| crystal | functional | separation work [J m⁻²] | shortest interatomic distance across the interface [Å] | dipole potential step across the interface [eV] |
|---|---|---|---|---|
| C2/m ZnV2O6(10-1) on top of I4_1/amd ScVO4(101) | r2SCAN+rVV10 | 0.807 | 2.06 | 0.998 |
| Cmc2_1 BaMgF4(010) on top of Pm-3m Ca3BiN(110) | r2SCAN+rVV10 | 0.875 | 2.28 | 1.03 |